Computed values

Fr₂RbBiH₃F₃ (Fmm2, No. 42) by r2SCAN (remark: doubtful: the cell and its end members may not have kept one structure) -> ΔE_mix vs. Fm3̄m Fr₂RbBiF₆ and Fm3̄m Fr₂RbBiH₆ 7.742 meV/atom